DFT results

Within r2SCAN+U+rVV10, TiVBr4 (P2/m) (remark: the magnetic order is undecided) is found to have a magnetic moment of 0.17 μB per atom.